First-principles data

[PET-OMAD-S (machine-learned potential)] tetragonal PdO: c44 = 29.07 GPa, Hill-averaged Poisson ratio = 0.405, longitudinal sound velocity v_l (polycrystalline) = 5.066 km/s, transverse acoustic velocity v_T in polycrystalline form = 2.028 km/s, θ_D from the mean sound velocity = 296.2 K
[DFT (PBEsol)] B2 MgTl: c44 = 9.51 GPa, Hill-averaged Poisson ratio = 0.428, longitudinal sound velocity v_l (polycrystalline) = 2.431 km/s, transverse acoustic velocity v_T in polycrystalline form = 0.862 km/s, θ_D from the mean sound velocity = 101.5 K
[DFT (PBEsol)] ScGaAlN₃ (P3m1), at the lattice parameters of ScInAlN₃ (remark: doubtful): c44 = -212.5 GPa
[PET-OMat-S (machine-learned potential)] CoPtNiAl₃ (P4mm): c44 = 100.9 GPa, Hill-averaged Poisson ratio = 0.334, longitudinal sound velocity v_l (polycrystalline) = 5.494 km/s, transverse acoustic velocity v_T in polycrystalline form = 2.746 km/s, θ_D from the mean sound velocity = 392.2 K